lutetium-doped TiO₂ anatase with interstitial hydrogen (1 Lu in place of Ti and 1 H_int in 8 formula units), lowest-energy config. found, stress = 0, SG Cm
functional: r2SCAN+rVV10
remark: not checked against measurements; 4f levels left out
fractional contribution of oxygen to the valence band edge: 0.97
Ti character of the CBM: 0.97

rutile TiO₂ with 1 Ti replaced by Hf in a supercell of 8 formula units, (110) film clamped to the lattice of IrO2, space group Imm2
functional: r2SCAN+rVV10
remark: not checked against measurements; functionals give different space groups; for one orientation of the dopants
fractional contribution of oxygen to the valence band edge: 1
Ti character of the CBM: 0.93
O character of the CBM: 0.06

anatase-type TiO₂ with Sn occupying 1 of the Ti sites in 8 formula units, (101)-oriented film under +2% biaxial strain, space group Cm
functional: r2SCAN+rVV10
remark: not checked against measurements
fractional contribution of oxygen to the valence band edge: 0.97
Ti character of the CBM: 0.98

anatase TiO2, (100) film at +1% biaxial strain, space group Imma
functional: r2SCAN+rVV10
remark: not checked against measurements
fractional contribution of oxygen to the valence band edge: 0.98
Ti character of the CBM: 0.98

anatase TiO2 with 1 Zn for Ti and 1 W for Ti in 8 formula units, lowest arrangement found, stress-free, space group P-42m
functional: r2SCAN+rVV10
remark: not checked against measurements
fractional contribution of oxygen to the valence band edge: 0.96
Ti character of the CBM: 0.98

(Ga, V) co-doped rutile TiO₂ with 1 Ga and 1 V on Ti sites in 8 formula units, relaxed to zero stress, lowest-energy configuration sampled, SG P1
functional: r2SCAN+rVV10
remark: not checked against measurements
fractional contribution of oxygen to the valence band edge: 0.98
V character of the CBM: 0.56
Ti character of the CBM: 0.29
O character of the CBM: 0.15

W-doped rutile TiO₂ (2 W on Ti sites and 1 Ti vacancy per 8 formula units), lowest-energy config. found, stress = 0, SG C2/m
functional: r2SCAN+rVV10
remark: not checked against measurements; its symmetry isn't settled
fractional contribution of oxygen to the valence band edge: 0.96
Ti character of the CBM: 0.61
W character of the CBM: 0.32
O character of the CBM: 0.07

perovskite CaTiO₃ with 4 Ti replaced by Zr in a supercell of 8 formula units, one special quasirandom structure, stress-free, space group P1
functional: r2SCAN+rVV10
remark: not checked against measurements
fractional contribution of oxygen to the valence band edge: 0.95
Ti character of the CBM: 0.83
O character of the CBM: 0.08
Zr character of the CBM: 0.07

SrZrO₃ crystallized in a perovskite lattice, pseudomorphic (001) layer, equibiaxial strain -3%, crystal symmetry P21/m
functional: r2SCAN+rVV10
remark: not checked against measurements
fractional contribution of oxygen to the valence band edge: 0.95
Zr character of the CBM: 0.83
Sr character of the CBM: 0.10
O character of the CBM: 0.07

rutile TiO2 with 2 Al for Ti and 1 O vacancy in 8 formula units, lowest arrangement found, (001) film at +2% biaxial strain, space group Cm
functional: r2SCAN+rVV10
remark: not checked against measurements
fractional contribution of oxygen to the valence band edge: 0.97
Ti character of the CBM: 0.89
O character of the CBM: 0.09

BaSnO₃ crystallized in a perovskite lattice, pseudomorphic (001) layer, equibiaxial strain +2%, crystal symmetry P4/mmm
functional: r2SCAN+rVV10
remark: not checked against measurements
fractional contribution of oxygen to the valence band edge: 0.99
Sn character of the CBM: 0.71
O character of the CBM: 0.29

KTaO₃ crystallized in a perovskite lattice, (001) film at 0% biaxial strain, space group Pm-3m
functional: r2SCAN+rVV10
remark: not checked against measurements
fractional contribution of oxygen to the valence band edge: 1
Ta character of the CBM: 0.94

LaScO₃ crystallized in a perovskite lattice, pseudomorphic (111) layer, equibiaxial strain +2%, crystal symmetry P21/c
functional: r2SCAN+rVV10
remark: not checked against measurements
fractional contribution of oxygen to the valence band edge: 0.95
Sc character of the CBM: 0.58
La character of the CBM: 0.38

rutile TiO₂ with 6 Ti replaced by Sn in a supercell of 8 formula units, SG Cm, 1 SQS cell, unstressed
functional: r2SCAN+rVV10
remark: not checked against measurements
fractional contribution of oxygen to the valence band edge: 1
Ti character of the CBM: 0.53
Sn character of the CBM: 0.24
O character of the CBM: 0.23

(Ga, Sb) co-doped rutile TiO₂ with 1 Ga and 1 Sb on Ti sites in 8 formula units, lowest-energy ordering found, stress-free Imm2 structure
functional: r2SCAN+rVV10
remark: not checked against measurements
fractional contribution of oxygen to the valence band edge: 0.99
Ti character of the CBM: 0.75
O character of the CBM: 0.13
Ga character of the CBM: 0.06
Sb character of the CBM: 0.06

SrTiO₃ crystallized in a perovskite lattice, (110) film coherently strained to SrRuO₃, space group Cc
functional: r2SCAN+rVV10
remark: not checked against measurements; its symmetry isn't settled
fractional contribution of oxygen to the valence band edge: 0.98
Ti character of the CBM: 0.93

gallium-doped TiO₂ anatase with interstitial lithium (2 Ga in place of Ti and 2 Li_int in 8 formula units), lowest-energy config. found, stress = 0, SG P1̄
functional: r2SCAN+rVV10
remark: not checked against measurements
fractional contribution of oxygen to the valence band edge: 0.97
Ti character of the CBM: 0.98

rutile TiO2 with 2 Sc for Ti and 1 O vacancy in 8 formula units, lowest arrangement found, (001) film at -2% biaxial strain, space group Imm2
functional: r2SCAN+rVV10
remark: not checked against measurements
fractional contribution of oxygen to the valence band edge: 0.99
Ti character of the CBM: 0.90
O character of the CBM: 0.08

rock-salt MgO supercell with 2 of its 16 Mg atoms replaced by Sr, one quasi-random cell, stress-free, space group Fmmm
functional: r2SCAN+rVV10
remark: not checked against measurements
fractional contribution of oxygen to the valence band edge: 0.95
Mg character of the CBM: 0.46
O character of the CBM: 0.45
Sr character of the CBM: 0.09

rutile (110) TiO₂/GeO₂ SL, 3 and 1 cation planes in turn, stress-free, space group Pmmm
functional: r2SCAN+rVV10
remark: not checked against measurements
fractional contribution of oxygen to the valence band edge: 0.99
Ti character of the CBM: 0.83
Ge character of the CBM: 0.09
O character of the CBM: 0.08

Ruddlesden-Popper form of Sr₃Zr₂O₇, (001) film at +2% biaxial strain, space group Cmc21
functional: r2SCAN+rVV10
remark: not checked against measurements
fractional contribution of oxygen to the valence band edge: 0.95
Zr character of the CBM: 0.84
Sr character of the CBM: 0.10
O character of the CBM: 0.05

oxygen-deficient Al-doped rutile TiO₂ (2 Ti-site Al and 1 O vacancy in 16 f.u.), lowest arrangement found, (100) film at 0% biaxial strain, space group Fmm2
functional: r2SCAN+rVV10
remark: not checked against measurements; functionals give different space groups
fractional contribution of oxygen to the valence band edge: 0.98
Ti character of the CBM: 0.95
O character of the CBM: 0.05

oxygen-deficient Ca-doped rutile TiO₂ (1 Ti-site Ca and 1 O vacancy in 12 f.u.), lowest in energy of the configurations tested, no applied stress, space group Pm
functional: r2SCAN+rVV10
remark: not checked against measurements; the rutile cell is partly reconstructed; the rutile cell can't hold a distortion that may lower it
fractional contribution of oxygen to the valence band edge: 0.97
Ti character of the CBM: 0.95
O character of the CBM: 0.05

Sc-doped rutile TiO₂ with 2 Sc replacing Ti and 2 interstitial Li per 8 formula units, relaxed to zero stress, lowest-energy configuration sampled, SG C2
functional: r2SCAN+rVV10
remark: not checked against measurements
fractional contribution of oxygen to the valence band edge: 0.98
Ti character of the CBM: 0.91
O character of the CBM: 0.06